DFT results

Task: estimate the r2SCAN + spin-orbit coupling result for trigonal GeSb₄Te₇ (remark: The undoped crystal's own electrons and holes change the coefficient by 10 μV/K or more up to 10¹⁸ per cm³ at 300 K, up to 10¹⁹ at 600 K and up to 10²⁰ at 900 K, and the second set's often at heavier doping and lower temperature too. Those values hang on the gap, and on giving electrons and holes the same relaxation time. r2SCAN usually makes a gap too narrow. HSE06 gives these bands a gap of 0.10 eV).
Answer: Seebeck coefficient at zero doping and 600 K with 1/τ(E) ∝ DOS(E) 24 μV K⁻¹ and Seebeck coefficient at zero doping and 900 K with 1/τ(E) ∝ DOS(E) 19 μV K⁻¹

Q: What does r2SCAN + spin-orbit coupling give for CuAgS (space group Pnma) (remark: The undoped crystal's own electrons and holes change the coefficient by 10 μV/K or more up to 10¹⁸ per cm³ at 600 K and up to 10¹⁹ at 900 K, and the second set's often at heavier doping and lower temperature too. Those values, of which some even have their sign reversed, hang on the gap, and on giving electrons and holes the same relaxation time. r2SCAN usually makes a gap too narrow)?
A: The Seebeck coefficient at zero doping and 300 K with 1/τ(E) ∝ DOS(E) is 388 μV K⁻¹, the Seebeck coefficient at zero doping and 600 K with 1/τ(E) ∝ DOS(E) is 59 μV K⁻¹ and the Seebeck coefficient at zero doping and 900 K with 1/τ(E) ∝ DOS(E) is -5 μV K⁻¹.

Task: estimate the r2SCAN + spin-orbit coupling result for tsumoite (BiTe) (remark: The undoped crystal's own electrons and holes change the coefficient by 10 μV/K or more up to 10²⁰ per cm³ at 300 K, up to 10²⁰ at 600 K and up to 10²⁰ at 900 K, and the second set's often at heavier doping and lower temperature too. Those values, of which some even have their sign reversed, hang on the overlap, and on giving electrons and holes the same relaxation time. r2SCAN can close a real gap. HSE06 gives these bands no gap).
Answer: Seebeck coefficient at zero doping and 300 K with 1/τ(E) ∝ DOS(E) 28 μV K⁻¹, Seebeck coefficient at zero doping and 600 K with 1/τ(E) ∝ DOS(E) -11 μV K⁻¹ and Seebeck coefficient at zero doping and 900 K with 1/τ(E) ∝ DOS(E) -32 μV K⁻¹

Task: estimate the HSE06 + spin-orbit coupling result for AlY₃C₃ (space group Pmma).
Answer: Seebeck coefficient at zero doping and 600 K with 1/τ(E) ∝ DOS(E) -3 μV K⁻¹

Task: estimate the r2SCAN + spin-orbit coupling result for Bi₄Mg₅Ca (space group P3̄m1) (remark: The undoped crystal's own electrons and holes change the coefficient by 10 μV/K or more up to 10¹⁹ per cm³ at 300 K, up to 10²⁰ at 600 K and up to 10²⁰ at 900 K, and the second set's often at heavier doping and lower temperature too. Those values, of which some even have their sign reversed, hang on the gap, and on giving electrons and holes the same relaxation time. r2SCAN usually makes a gap too narrow. HSE06 gives these bands no gap).
Answer: Seebeck coefficient at zero doping and 600 K with 1/τ(E) ∝ DOS(E) 19 μV K⁻¹ and Seebeck coefficient at zero doping and 900 K with 1/τ(E) ∝ DOS(E) -2 μV K⁻¹

Task: estimate the HSE06 + spin-orbit coupling result for Sb₂SiTe₄ (space group R3̄m).
Answer: Seebeck coefficient at zero doping and 900 K with 1/τ(E) ∝ DOS(E) 32 μV K⁻¹

Task: estimate the HSE06 + spin-orbit coupling result for Ba₃CoC₃N₃ (space group P6₃/m).
Answer: Seebeck coefficient at zero doping and 600 K with 1/τ(E) ∝ DOS(E) -855 μV K⁻¹ and Seebeck coefficient at zero doping and 900 K with 1/τ(E) ∝ DOS(E) -516 μV K⁻¹

Task: estimate the r2SCAN + spin-orbit coupling result for In₄Cu₃Sr₈N₅ (space group Immm) (remark: The undoped crystal's own electrons and holes change the coefficient by 10 μV/K or more up to 10²⁰ per cm³ at 300 K, up to 10²¹ at 600 K and up to 10²¹ at 900 K, and the second set's often at heavier doping and lower temperature too. Those values, of which some even have their sign reversed, hang on the overlap, and on giving electrons and holes the same relaxation time. r2SCAN can close a real gap).
Answer: Seebeck coefficient at zero doping and 900 K with 1/τ(E) ∝ DOS(E) -28 μV K⁻¹